{"compound": "CH2CH2I on the (111) surface of iridium precovered with 2.9 PF3 species per nm²", "system": "cell cross-section 1.03 nm^2", "method": "RPBE//rev-vdW-DF2", "remark": "the same calculation in rev-vdW-DF2 missed its lab check on clean surfaces", "E_form (ref. CH4(g), HI(g), H2(g)) [eV]": 2.28, "change in adsorption energy relative to the clean surface (positive = weaker binding) [eV]": 0.49}